{"formula": "Ni4Mn3Al", "sg": "Im-3m", "xc": "optB88-vdW", "V/N [Å3/atom]": 12}
{"formula": "orthorhombic CsInP2S6", "sg": "Imm2", "xc": "PET-OMat-S+D3(BJ) (machine-learned potential)", "V/N [Å3/atom]": 27}
{"formula": "trigonal NbMo2S3Se3", "sg": "P3m1", "xc": "optB88-vdW", "V/N [Å3/atom]": 20}
{"formula": "orthorhombic Ga6SbBi5", "sg": "Pmm2", "case": "under uniaxial strain of +1.6% in the [100] direction", "xc": "r2SCAN", "V/N [Å3/atom]": 32}
{"formula": "orthorhombic VRu2IrO8", "sg": "Imm2", "case": "P = 10 GPa", "xc": "SevenNet-l3i5 (machine-learned potential)", "V/N [Å3/atom]": 10}
{"formula": "monoclinic Pb2Sn2SeSTe2", "sg": "Pm", "case": "biaxial ε∥ = -0.5%, (001) plane", "xc": "PBE", "V/N [Å3/atom]": 31}
{"formula": "orthorhombic CoNiCuAl3", "sg": "Cmcm", "xc": "r2SCAN+rVV10", "V/N [Å3/atom]": 12}
{"formula": "RuCuAl2", "sg": "P4mm", "xc": "MACE-MPA-0 (machine-learned potential)", "V/N [Å3/atom]": 13}
{"formula": "trigonal Hf2VN3", "sg": "P-3m1", "xc": "PBE", "V/N [Å3/atom]": 11}
{"formula": "InGaP2", "sg": "P3m1", "case": "P3m1 order with 25% unlike pairs", "xc": "GFN1-xTB (tight binding)", "V/N [Å3/atom]": 24}
{"formula": "rhombohedral MoAsF", "sg": "R3m", "case": "under uniaxial strain of +2.25% in the [1-100] direction", "xc": "PBE+D3(BJ)", "V/N [Å3/atom]": 16}
{"formula": "monoclinic Fe2Co2Pd3Ni", "sg": "P2/m", "case": "biaxial ε∥ = -1.6%, (001) plane", "xc": "PET-OMat-S (machine-learned potential)", "V/N [Å3/atom]": 12}